Simulation summary

r2SCAN predicts that zircon-type scandium vanadate (#141) has a mean lattice thermal conductivity at 300 K of 4.430 W/(m K), a lattice thermal conductivity across the c axis at 300 K of 4.535 W/(m K), a lattice thermal conductivity along the c axis at 300 K of 4.219 W/(m K) and a mean lattice thermal conductivity at 300 K with a single isotope of each element of 4.434 W/(m K).

r2SCAN gives ScInS<sub>3</sub> (#11) a lowest optical phonon at the zone centre (negative if imaginary) of 13.75 cm⁻¹, a mean electronic relative permittivity of 6.265 and a long-wavelength refractive index (mean over directions) of 2.503.

LDA predicts that HgSnSTe (#12) has a density of states within about 0.2 eV of the Fermi level of 0.234 states/eV per atom.

r2SCAN+rVV10 gives MgSbO<sub>2</sub>F (#11) (+2% uniaxial strain along [001], other dimensions held) an energy relative to the unstrained cell of 2.417 meV/atom and a uniaxial stress, positive in tension of 2.911 GPa.

LDA gives Cs2KCoH6 (Fm-3m) a lowest optical phonon at the zone centre (negative if imaginary) of 74.12 cm⁻¹.

PBEsol gives HgAl<sub>4</sub>As<sub>4</sub>Se (#160) a hole mass (harmonic mean over directions) of 0.239 m_e.

LDA predicts that Sb<sub>2</sub>SSe<sub>2</sub> (#12) has a highest zone-centre vibration of the computed cell of 219.3 cm⁻¹.

LDA predicts that YInP<sub>2</sub>O<sub>8</sub> (#119) has a volume of 11.1 Å³/atom.